Simulation summary

AgNa2PO4 [I-42m, No. 121] was studied in r²SCAN+D3(BJ)-ATM, where its one-third of the trace of the high-frequency dielectric tensor equals 2.750, its static refractive index n(0) averaged over directions equals 1.658 and its birefringence (ne − no) equals -0.114.
CdSrOSe [P63mc, No. 186] was studied in AM05, where its one-third of the trace of the high-frequency dielectric tensor equals 5.519 and its static refractive index n(0) averaged over directions equals 2.349.
Within DFT-PBEsol, cadmium metastannate [R3c, No. 161] (remark: doubtful) is found to have a one-third of the trace of the high-frequency dielectric tensor of 5.306, an orientation-averaged phonon thermal conductivity at 300 K of 7.101 W/m-K, a κL perpendicular to c at 300 K of 7.247 W/m-K, a lattice thermal conductivity in the c direction at 300 K of 6.809 W/m-K, an isotopically pure lattice thermal conductivity κ_pure at 300 K, averaged over x, y and z of 7.166 W/m-K and a static refractive index n(0) averaged over directions of 2.303.
YLi2SbTe3Se [Pm, No. 6] was studied in DFT-r2SCAN, where its one-third of the trace of the high-frequency dielectric tensor equals 10.06 and its static refractive index n(0) averaged over directions equals 3.172.
Within DFT-r2SCAN, BiYAg2Te4 [P2/m, No. 10] (on the lattice of Na2YBiTe4) (remark: doubtful) is found to have a one-third of the trace of the high-frequency dielectric tensor of 15.62 and a static refractive index n(0) averaged over directions of 3.952.
Within SG4, Ga2AlPAs2 [I-4m2, No. 119] (+2% uniaxial strain along [100]) (remark: doubtful) is found to have a one-third of the trace of the high-frequency dielectric tensor of 11.53 and a static refractive index n(0) averaged over directions of 3.395.
Within DFT-r2SCAN, ordered Cs0.5Rb0.5AuH3 [I-4m2, No. 119] is found to have a one-third of the trace of the high-frequency dielectric tensor of 4.162, a static refractive index n(0) averaged over directions of 2.040 and a birefringence (ne − no) of -0.132.
Within DFT-r2SCAN, ordered Mg0.25Cd0.25Zn0.5Te [I-4, No. 82] is found to have a one-third of the trace of the high-frequency dielectric tensor of 6.916 and a static refractive index n(0) averaged over directions of 2.630.
SrGeAs2O8 [C2/m, No. 12] (on the lattice of BaGeAs2O8) was studied in r²SCAN+D3(BJ), where its one-third of the trace of the high-frequency dielectric tensor equals 3.064 and its static refractive index n(0) averaged over directions equals 1.750.
BeZn3Te4 [I-42m] was studied in r²SCAN+D3(BJ), where its one-third of the trace of the high-frequency dielectric tensor equals 7.603, its static refractive index n(0) averaged over directions equals 2.757 and its birefringence (ne − no) equals -0.010.
ordered Mg0.75Cd0.25F2 [Immm, No. 71] was studied in DFT-r2SCAN, where its one-third of the trace of the high-frequency dielectric tensor equals 2.078 and its static refractive index n(0) averaged over directions equals 1.441.
Within DFT-r2SCAN, PdBaO3 [C2/m, No. 12] is found to have a one-third of the trace of the high-frequency dielectric tensor of 5.364 and a static refractive index n(0) averaged over directions of 2.316.